Computed values

Calculations on an O atom (bonded to 4 In; 2.56 Å from the defect) at an O vacancy holding two H (charge +2; as one H on metal and a hydroxyl; the missing O was bonded to 4 In; nearest metals In at 2.1 Å, In at 2.5 Å, In at 2.8 Å, In at 2.9 Å and In at 3.5 Å) in amorphous In2O3 (a-In2O3) with DFT-r2SCAN (remark: not checked against measurements; a learned potential made the glass; without the cell's charged background, about 0.2 eV higher per unit of positive charge; with the core hole its sign may differ) yield an initial-state O 1s binding-energy shift (relative to its element's mean in the defect-free film) of 0.39 eV and an initial-state O 1s binding-energy shift (relative to the same atom without the defect) of 0.32 eV.
With DFT-r2SCAN, we obtain for an O atom (bonded to 1 In and 2 Ga; 2.43 Å from the defect) at interstitial H (charge -1; as H on metal; nearest metals Zn at 1.8 Å, Ga at 1.8 Å, In at 2.1 Å, In at 2.7 Å and Zn at 3.1 Å) in amorphous InGaZnO4 (a-InGaZnO4) (remark: not checked against measurements; a learned potential made the glass; usually not the lowest form at this charge; without the cell's charged background, about 0.2 eV higher per unit of positive charge; with the core hole its sign may differ) an initial-state O 1s binding-energy shift (relative to its element's mean in the defect-free film) of -0.13 eV and an initial-state O 1s binding-energy shift (relative to the same atom without the defect) of -0.26 eV.